Computed values

A complex of an O vacancy and an Al-on-Zn substitution in IGZO (InGaZnO4) in P2/m, monoclinic (ordered cation arrangement, at the O site with 3 In and 1 Zn nearest neighbours, mean distance 2.12 Å, net magnetization 1 μB in charge state +2 and 0 μB in charge state +1, metastable structure in charge state +1) was studied in DD-r2SCAN + one-dimensional multiphonon theory with HSE06 coupling (remark: one charge is never the lowest (negative U); the pair isn't bound at some charges; from an extrapolated curve; near or past the s-wave limit, so it only shows fast capture; such values missed their lab check badly, and real capture can be far faster), where its direct multiphonon capture cross-section at 300 K (electron capture at charge +2) equals 6.4e-12 cm².

S at the Σ3 (112)[1-10] symmetric tilt grain boundary in fcc Ir (substituting for Ir, 2.76 solute atoms per nm²) was studied in r²SCAN, where its shortest S-Ir distance equals 2.30 Å, its Bader charge of the S solute equals -0.16 e and its expansion normal to the boundary, relative to the clean one equals 0.06 Å.

Within ωB97M-V//ωB97X-D3(BJ), the electron-impact fragmentation of SnH2(CO) gas into the cation SnH(CO)⁺ and the atomic anion H⁻ (remark: not checked against measurements) is found to have a thermochemical threshold energy at 0 K of 8.83 eV.

Within B2GP-PLYP-D3(BJ)//ωB97X-D3(BJ), the gas-phase ion-pair formation e⁻ + VO(NH2)3 → V(NH2)3⁺ + O⁻ + e⁻ (remark: not checked against measurements) is found to have a thermochemical threshold energy at 0 K of 12.37 eV.

the gas-phase ligand exchange Ru(C2H5)Cp(CO)2 + SiH2Cl2 → RuCpCl(CO)2 + SiH2ClCH2CH3 was studied in transition-state theory with Eckart tunneling on ωB97M-V//ωB97X-D3(BJ) (remark: not checked against measurements; part of the path wasn't followed, so the barrier may be higher), where its log10 of the rate constant in cm³ molecule⁻¹ s⁻¹ (100 °C, high-pressure limit) equals -32.9, its log10 of the rate constant in cm³ molecule⁻¹ s⁻¹ (200 °C, high-pressure limit) equals -29.2, its log10 of the rate constant in cm³ molecule⁻¹ s⁻¹ (300 °C, high-pressure limit) equals -26.7 and its log10 of the rate constant in cm³ molecule⁻¹ s⁻¹ (400 °C, high-pressure limit) equals -25.0.

An O atom (bonded to 2 In and 2 Zn; 3.60 Å from the defect) at an O vacancy (charge +2; the missing O was bonded to 2 In, 1 Ga and 1 Zn; nearest metals Zn at 2.5 Å, In at 2.8 Å, Ga at 2.8 Å, In at 3.3 Å and In at 3.5 Å) in amorphous In-Ga-Zn oxide (In:Ga:Zn = 3:2:1) was studied in LAK on r2SCAN geometries (remark: such values missed their lab check; a learned potential made the glass; includes a lasting rearrangement of the glass), where its quadrupole coupling C_Q of ¹⁷O equals 1.98 MHz.

Within r2SCAN+rVV10, one He atom in Si28B6P4O75 glass (a borophosphosilicate with Si, B and P in the atomic proportions 14:3:2) (at one cell's bottleneck, in a ring of 5 Si, 1 B, 1 P and 7 O atoms, centred 2.23 Å from the nearest atom of the undisturbed glass, closest contact He to B 2.41 Å, at the transition state) (remark: the glass is a bond-switching model) is found to have a harmonic wavenumber of the guest with the glass held still (highest mode) of 400 cm-1 and a harmonic wavenumber of the guest with the glass held still (2nd highest mode) of 200 cm-1.

Within rev-vdW-DF2, the band of the bend of OH bonded to Hf and Zn (the lower in wavenumber of 2 such; one mode per cell) at the reacting site after the step O-H* + ZnEt2 → O-ZnEt* + C2H6 on hydroxylated monoclinic HfO2(-111) slab carrying 2.3 bridging and 2.3 terminal OH groups per square nanometer (1.3 nm² per periodic cell) (remark: not checked against measurements; the product may have lower forms) is found to have an infrared intensity (per cell, field normal to the surface) of 11 km/mol.

Within r2SCAN+rVV10//rev-vdW-DF2, Br atom transfer from adsorbed WBr2 to the Si-terminated (112) surface of tetragonal WSi2, leaving WBr* (remark: this method puts whole depositions too far uphill) is found to have a reaction energy (each species adsorbed separately) of -0.30 eV.

Within r2SCAN+rVV10, Cl2 on clean TiN(100) (coverage 0.86 per nm², reacted: split into 2 × Cl (on Ti), 1 Cl-Cl bond opened) is found to have a net Bader charge on the adsorbate's original atoms of -1.34 e and a work function change on adsorption of 1.59 eV.

Si3Ge (P-4m2) with Sb on 4.17% of the Si sites (1.5×10²¹ cm⁻³) (ordered alloy, periodic array of neutral dopants, site beside 2 Si and 2 Ge, at the undoped r2SCAN lattice, site symmetry mm2, no spin-orbit coupling) was studied in LAK on r2SCAN geometries (remark: not checked against measurements; another form is close in energy, and other methods may prefer it; the sampled k-points may miss some valleys), where its Fermi level above the conduction band edge equals 0.482 eV.

Within r2SCAN+rVV10, the reaction Zn(CH3CN)* + 2 F* → Zn vacancy + ZnF2(CH3CN)(g) at a top Zn atom (originally bonded to 4 F and 1 O) on fluorinated ZnO(10-10) in the wurtzite structure, 11.9×10¹⁴ F/cm² (1.34 nm² slab cell) (remark: not checked against measurements; the surface is metastable, as it has a lower form) is found to have a desorption energy of the etch product of 3.08 eV.

Within r2SCAN + SOC, Li2IrIn in F-43m (r2SCAN structure) is found to have a product ρλ of resistivity and mean free path (constant mean free path) of 11.8 ×10⁻¹⁶ Ω m².

The reaction butanal → C4H7O* + H* (as an enolate) on Cu2O(100) with 5.6 bridging OH per nm² (a model of copper's native oxide) (1.43 nm² cell, gas at 10 Pa) was studied in transition-state theory on optB88-vdW//r2SCAN+rVV10 (remark: r2SCAN+rVV10 missed its lab check on sticking probabilities; a lower path may exist; with estimated vibrations), where its log10 of the rate constant of the reaction from the adsorbed state in s⁻¹ (250 °C) equals -3.3.

adsorbed cyclo[CH2CH2CH2CHCH] on the Si-terminated TaSi2(10-12) surface was studied in optB88-vdW//rev-vdW-DF2 (remark: the same calculation in rev-vdW-DF2 missed its lab check on binding energies), where its harmonic free energy of adsorption at 10 Pa (200 °C) equals 0.35 eV, its harmonic free energy of adsorption at 10 Pa (300 °C) equals 0.63 eV and its harmonic free energy of adsorption at 10 Pa (400 °C) equals 0.90 eV.

An In atom (neighbours O at 2.06, 2.09, 2.15, 2.17 and 2.19 Å; nearest metal Zn at 2.98 Å; 2.52 Å from the defect) at interstitial H (charge +1; as a hydroxyl; nearest metals In at 2.5 Å, In at 2.7 Å, In at 2.7 Å, Zn at 2.8 Å and Zn at 3.0 Å) in a-InGaZnO (In:Ga:Zn = 5:1:6) was studied in HSE06 on r2SCAN geometries (remark: such values missed their lab check, which had only other elements; a learned potential made the glass), where its quadrupole coupling C_Q of ¹¹⁵In equals 296 MHz and its field-gradient asymmetry η equals 0.29.

Within RPBE//r2SCAN+rVV10, the reaction Ru(dmbd)(CO)3 → Ru(dmbd)(CO)2* + CO* (dissociative adsorption; dmbd = 2,3-dimethylbutadiene) on bare Co(0001) facet (in-plane supercell area 0.84 nm²) (remark: not checked against measurements) is found to have an adsorption energy before reaction (negative if bound) of 0.08 eV, a reaction energy (from the separated reactants to the product) of -0.46 eV and a reaction energy (from the separated reactants to the product, at the best site found) of -0.48 eV.

Within transition-state theory on HSE06-D3(BJ)//r2SCAN+rVV10, the reaction pyridine → C5H5N* (in which the surface's Si-Si bond parts) on Si(100)-(2×1), with one H on each dimer atom (1.18 nm² cell, gas at 10 Pa) (remark: r2SCAN+rVV10 missed its lab check on sticking probabilities; the product can fall back, so it assumes a further step that takes 1 s) is found to have a log10 of the net rate per site in s⁻¹, ignoring competing reactions (150 °C) of -11.8, a log10 of the net rate per site in s⁻¹, ignoring competing reactions (250 °C) of -12.1, a log10 of the net rate per site in s⁻¹, ignoring competing reactions (350 °C) of -12.3 and a log10 of the net rate per site in s⁻¹, ignoring competing reactions (450 °C) of -12.4.

Within RPBE on rescaled rev-vdW-DF2 geometries, Sb replacing one Si atom at a depth of 3.5 Å in Ni-terminated δ-Ni2Si(100) (indices refer to a cell with b < a < c) (remark: the same calculation in rev-vdW-DF2 missed its lab check on pure metals; the clean slab may be magnetic) is found to have a substitution energy (Sb taken from gaseous SbH3 minus 3/2 H2, Si returned to solid Si) of 0.81 eV.

Nb4N5 in I4/m, tetragonal (structure optimized with r2SCAN) was studied in r²SCAN, where its mean Fermi velocity equals 7.89 ×10⁵ m/s.

Within collision-limit rate theory on PBE0-D3(BJ)//ωB97X-D3(BJ), the gas-phase oxidative addition CoCp(CO) + SiH2Cl2 → CoH(SiHCl2)Cp(CO) (remark: the same calculation in ωB97M-V missed its lab check on rates; no saddle was found, and the real rate may be far lower; needs a change of spin, so may be far slower; may be far slower at low pressure) is found to have a log10 of an upper bound on the rate constant in cm³ molecule⁻¹ s⁻¹ (100 °C, singlet path, high-pressure limit) of -9.5, a log10 of an upper bound on the rate constant in cm³ molecule⁻¹ s⁻¹ (200 °C, singlet path, high-pressure limit) of -9.5, a log10 of an upper bound on the rate constant in cm³ molecule⁻¹ s⁻¹ (300 °C, singlet path, high-pressure limit) of -9.5 and a log10 of an upper bound on the rate constant in cm³ molecule⁻¹ s⁻¹ (400 °C, singlet path, high-pressure limit) of -9.6.

polar orthorhombic (Pca21) ZrO2 with Al on 6.25% of the cation sites and compensating vacancies on 1.56% of the O sites ((001) film at +1% biaxial strain, one quasi-random Zr30Al2O63 cell, uniform polarization reversal with the polar and spacer layers swapping roles) was studied in HSE06 on r2SCAN+rVV10 geometries, where its computed band gap (at the transition state) equals 5.11 eV.

gaseous SiCl2(OSiMe3) (name: dichloro(trimethylsiloxo)silicon) was studied in ωB97M-V//ωB97X-D3(BJ), where its Si 3p share of the extra electron's orbital in the relaxed anion equals 33 %, its Si 3s share of the extra electron's orbital in the relaxed anion equals 33 %, its Cl 3p share of the extra electron's orbital in the relaxed anion equals 27 % and its root-mean-square radius of the extra electron's orbital in the relaxed anion equals 1.9 Å.

Within harmonic transition-state theory on rev-vdW-DF2, the surface reaction SiH3F_ads → SiH3_ads + F_ads on single-crystal Mo(111) (remark: this method missed its lab check on barriers; it probably has a faster way to split; DFT didn't follow the whole path) is found to have a log10 of the forward rate constant in s⁻¹ (200 °C) of 11.9, a log10 of the forward rate constant in s⁻¹ (300 °C) of 12.2, a log10 of the forward rate constant in s⁻¹ (400 °C) of 12.3, a log10 of the backward rate constant in s⁻¹ (300 °C, per site at unit coverages) of -0.6 and a log10 of the reaction probability per collision from the gas (300 °C) of 0.0.

Interstitial Fe in α-Ga2O3 in R-3c (charge +2, 4 unpaired electrons, no free-carrier scattering, averaged over directions) was studied in HSE06 (partly with r2SCAN force constants) + T-matrix and Boltzmann transport (remark: the same calculation in r2SCAN missed its lab check on dopants that give free carriers; the defect's scattering is probably a little low; leaves out scattering by the defect's spin or reorientation), where its threshold defect concentration (lowering the lattice thermal conductivity at 300 K by 10%) equals 3.3e+19 cm⁻³ and its threshold defect concentration (lowering the lattice thermal conductivity at 300 K by 50%) equals 6e+20 cm⁻³.

Within rev-vdW-DF2, the band of the antisymmetric Si-H stretch of SiH2 bonded to two Si (one mode per cell) at the reacting site after the step Si2H6(g) → Si2H5* + H* (at the two atoms of one dimer (bare Si and bare Si)) on clean Si0.25Ge0.75(001)-2×1 (2.5 nm² cell) (remark: the product may have lower forms) is found to have a mean length of the stretching bonds of 1.501 Å.

an isolated pair of neutral Ca and V atoms (lowest electronic state found, head-on collision, by centre-of-mass energy) was studied in scalar-relativistic r2SCAN (remark: not checked against measurements; r2SCAN's free V atom has a configuration that isn't the lowest in CCSD(T)), where its distance of closest approach (at 1 eV) equals 1.875 Å, its distance of closest approach (at 3 eV) equals 1.696 Å, its distance of closest approach (at 10 eV) equals 1.457 Å, its distance of closest approach (at 30 eV) equals 1.210 Å, its distance of closest approach (at 100 eV) equals 0.929 Å and its distance of closest approach (at 300 eV) equals 0.704 Å.

An H atom (neighbours Ga at 1.67 Å (which has 3 O), Zn at 1.77 Å (3 O); nearest O at 2.66 and 2.71 Å) at an O vacancy holding one H (charge -1; as H on metal; the missing O was bonded to 1 In, 1 Ga and 2 Zn; nearest metals Ga at 1.9 Å, Zn at 2.0 Å, Zn at 2.3 Å, In at 2.9 Å and Zn at 3.5 Å) in a-InGaZnO (In:Ga:Zn = 1:3:6) was studied in LAK on r2SCAN geometries (remark: such values missed their lab check, which had only other elements; a learned potential made the glass; it may ionize in a larger cell; metals trap two of the electrons, and in HSE06 such forms are almost never as stable as charge +1), where its quadrupole coupling C_Q of ²H equals 0.057 MHz and its field-gradient asymmetry η equals 0.55.

the surface reaction MoI(ads) → Mo(ads) + I(ads) on Si-terminated t-MoSi2(112), t = tetragonal was studied in RPBE//rev-vdW-DF2 (remark: this method puts whole depositions too far uphill), where its reaction energy (each species adsorbed separately) equals 0.73 eV.

Within ωB97M-V/SMD//B3LYP-D4, the silicon nitride wet-etch step in which water, aided by H3PO4, cleaves the Si-N bond of the model cluster Si(NH2)3-NHSi(OH)3 in aqueous solution (3 additional explicit H₂O, etchant at 1 mol L⁻¹, associative reaction path) (remark: this method missed its lab check) is found to have an electronic energy of the third intermediate relative to the separated reactants (adduct) of -149.9 kJ/mol, an electronic energy of the fourth transition state relative to the separated reactants (Si-O forms) of -134.1 kJ/mol, an electronic energy of the fourth intermediate relative to the separated reactants (adduct) of -176.4 kJ/mol, an electronic energy of the fifth transition state relative to the separated reactants (2 H transfers) of -157.7 kJ/mol, an electronic energy of the fifth intermediate relative to the separated reactants (adduct) of -198.2 kJ/mol and an electronic energy of the sixth transition state relative to the separated reactants (Si-O breaks) of -122.2 kJ/mol.

Within r2SCAN-D4//ωB97X-D3(BJ), the gas-phase dissociative electron attachment e⁻ + AsH2(iPr) → AsH2 + iPr⁻ (remark: not checked against measurements) is found to have a thermochemical threshold energy at 0 K of 2.62 eV.

the surface reaction SiClCH2CHCH2* → SiCH2CHCH2* + Cl* on the Si-terminated IrSi(011) surface (axes b < a < c) was studied in r2SCAN+rVV10//rev-vdW-DF2 (remark: the same calculation in rev-vdW-DF2 missed its lab check; the saddle has no imaginary mode on a rigid slab), where its activation barrier from the adsorbed reactant equals 0.47 eV.